First-principles data

formula  space group  method  result
HfFeCo2B  No. 123  r2SCAN  B 2p electron count per atom (filled states) 2.8; E_F-referenced center of mass of the occupied B 2p partial DOS -4.94 eV
SrAcZn2  No. 225  r2SCAN  Ac 6d electron count per atom (filled states) 3.2; E_F-referenced center of mass of the occupied Ac 6d partial DOS -1.65 eV; Ac 5f electron count per atom (filled states) 0.5; E_F-referenced center of mass of the occupied Ac 5f partial DOS -1.40 eV; Zn 3d electron count per atom (filled states) 10; E_F-referenced center of mass of the occupied Zn 3d partial DOS -7.20 eV
HfNiPtCu  I-4m2  r2SCAN  Cu 3d electron count per atom (filled states) 9.7; E_F-referenced center of mass of the occupied Cu 3d partial DOS -3.25 eV
Pd5As  No. 12  r2SCAN  Pd 4d electron count per atom (filled states) 9.3; E_F-referenced center of mass of the occupied Pd 4d partial DOS -2.68 eV; As 4s electron count per atom (filled states) 1.6; E_F-referenced center of mass of the occupied As 4s partial DOS -12.18 eV; As 4p electron count per atom (filled states) 3.3; E_F-referenced center of mass of the occupied As 4p partial DOS -5.15 eV
tetragonal Sr8Fe8O23  -  r²SCAN+U  Fe 3d electron count per atom (filled states) 5.6; E_F-referenced center of mass of the occupied Fe 3d partial DOS -5.97 eV; O 2p electron count per atom (filled states) 5.1; E_F-referenced center of mass of the occupied O 2p partial DOS -2.65 eV
TiBe3  R-3m  r2SCAN  Ti 3d electron count per atom (filled states) 2.7; E_F-referenced center of mass of the occupied Ti 3d partial DOS -1.45 eV
Sc2CSe  No. 166  r2SCAN  Sc 3d electron count per atom (filled states) 1.7; C 2p electron count per atom (filled states) 3.6; E_F-referenced center of mass of the occupied C 2p partial DOS -1.76 eV; Se 4p electron count per atom (filled states) 4.8; E_F-referenced center of mass of the occupied Se 4p partial DOS -3.60 eV
Eu2RhPdGa4  Amm2  r2SCAN  Eu 5d electron count per atom (filled states) 1.7; E_F-referenced center of mass of the occupied Eu 5d partial DOS -3.02 eV; Eu 4f electron count per atom (filled states) 6.8; E_F-referenced center of mass of the occupied Eu 4f partial DOS -0.34 eV; Rh 4d electron count per atom (filled states) 8.4; E_F-referenced center of mass of the occupied Rh 4d partial DOS -2.53 eV
Cu2Sn  No. 129  r2SCAN  Cu 3d electron count per atom (filled states) 9.8; E_F-referenced center of mass of the occupied Cu 3d partial DOS -3.31 eV; Sn 5s electron count per atom (filled states) 1.6; E_F-referenced center of mass of the occupied Sn 5s partial DOS -7.29 eV; Sn 5p electron count per atom (filled states) 3.0; E_F-referenced center of mass of the occupied Sn 5p partial DOS -3.46 eV
Ti2NiPd9  No. 123  r2SCAN  Ti 3d electron count per atom (filled states) 2.6; E_F-referenced center of mass of the occupied Ti 3d partial DOS -2.57 eV; Ni 3d electron count per atom (filled states) 8.6; E_F-referenced center of mass of the occupied Ni 3d partial DOS -2.48 eV; Pd 4d electron count per atom (filled states) 9.3; E_F-referenced center of mass of the occupied Pd 4d partial DOS -3.01 eV
FeB2  No. 194  r2SCAN  Fe 3d electron count per atom (filled states) 6.8; E_F-referenced center of mass of the occupied Fe 3d partial DOS -2.82 eV; B 2p electron count per atom (filled states) 2.5; E_F-referenced center of mass of the occupied B 2p partial DOS -5.37 eV
Ti4Au3Sn2  C2/m  r2SCAN  Ti 3d electron count per atom (filled states) 3.0; E_F-referenced center of mass of the occupied Ti 3d partial DOS -1.86 eV; Au 5d electron count per atom (filled states) 9.6; E_F-referenced center of mass of the occupied Au 5d partial DOS -5.49 eV; Sn 5s electron count per atom (filled states) 1.5; E_F-referenced center of mass of the occupied Sn 5s partial DOS -8.35 eV
CuNb2Te4  C2/m  r2SCAN  Cu 3d electron count per atom (filled states) 9.8; E_F-referenced center of mass of the occupied Cu 3d partial DOS -2.65 eV; Nb 4d electron count per atom (filled states) 4.4; E_F-referenced center of mass of the occupied Nb 4d partial DOS -2.22 eV; Te 5s electron count per atom (filled states) 1.8; E_F-referenced center of mass of the occupied Te 5s partial DOS -11.59 eV
CaAg5Ga2  No. 71  r2SCAN  Ag 4d electron count per atom (filled states) 9.8; E_F-referenced center of mass of the occupied Ag 4d partial DOS -5.02 eV; Ga 4s electron count per atom (filled states) 1.5; E_F-referenced center of mass of the occupied Ga 4s partial DOS -6.48 eV; Ga 4p electron count per atom (filled states) 2.8; E_F-referenced center of mass of the occupied Ga 4p partial DOS -2.63 eV
C26H30Co2N16O6  No. 2  r²SCAN+rVV10  Co 3d electron count per atom (filled states) 7.3; VBM-referenced center of mass of the occupied Co 3d partial DOS -2.00 eV; C 2p electron count per atom (filled states) 2.6; VBM-referenced center of mass of the occupied C 2p partial DOS -6.48 eV; O 2p electron count per atom (filled states) 4.7; VBM-referenced center of mass of the occupied O 2p partial DOS -4.62 eV
Ca6Au5Sb  No. 71  r2SCAN  Au 5d electron count per atom (filled states) 9.9; E_F-referenced center of mass of the occupied Au 5d partial DOS -4.62 eV; Sb 5s electron count per atom (filled states) 1.8; E_F-referenced center of mass of the occupied Sb 5s partial DOS -9.45 eV; Sb 5p electron count per atom (filled states) 4.8; E_F-referenced center of mass of the occupied Sb 5p partial DOS -2.37 eV
MoPd12Al3  P4/mmm  r2SCAN  Mo 4d electron count per atom (filled states) 5.0; E_F-referenced center of mass of the occupied Mo 4d partial DOS -3.11 eV; Pd 4d electron count per atom (filled states) 9.3; E_F-referenced center of mass of the occupied Pd 4d partial DOS -3.02 eV; Al 3p electron count per atom (filled states) 1.9; E_F-referenced center of mass of the occupied Al 3p partial DOS -3.90 eV
K2RhBr2Cl4  No. 139  r²SCAN+rVV10  Cl 3p electron count per atom (filled states) 5.5; E_F-referenced center of mass of the occupied Cl 3p partial DOS -2.09 eV
Pd12Au6Sb  No. 148  r2SCAN  Sb 5p electron count per atom (filled states) 3.0; E_F-referenced center of mass of the occupied Sb 5p partial DOS -4.79 eV
Na3Ti2O2(PO4)2F  No. 42  r2SCAN  F 2p electron count per atom (filled states) 5.7; VBM-referenced center of mass of the occupied F 2p partial DOS -2.77 eV
CaMoN3  No. 12  r2SCAN  Mo 4d electron count per atom (filled states) 3.9; VBM-referenced center of mass of the occupied Mo 4d partial DOS -4.24 eV; N 2p electron count per atom (filled states) 4.0; VBM-referenced center of mass of the occupied N 2p partial DOS -3.48 eV
Pd8Sn2Se  C2/m  r2SCAN  Se 4p electron count per atom (filled states) 4.2; E_F-referenced center of mass of the occupied Se 4p partial DOS -5.70 eV
HfF4·3H2O  No. 14  r²SCAN+rVV10  Hf 5d electron count per atom (filled states) 1.4; VBM-referenced center of mass of the occupied Hf 5d partial DOS -3.51 eV; O 2p electron count per atom (filled states) 5.0; VBM-referenced center of mass of the occupied O 2p partial DOS -2.69 eV; H 1s electron count per atom (filled states) 0.3; VBM-referenced center of mass of the occupied H 1s partial DOS -5.73 eV
SnSb2Te4  R-3m  r²SCAN+rVV10  Sn 5s electron count per atom (filled states) 1.9; VBM-referenced center of mass of the occupied Sn 5s partial DOS -6.38 eV; Sn 5p electron count per atom (filled states) 2.0; Sb 5s electron count per atom (filled states) 1.9; VBM-referenced center of mass of the occupied Sb 5s partial DOS -9.23 eV; Sb 5p electron count per atom (filled states) 2.8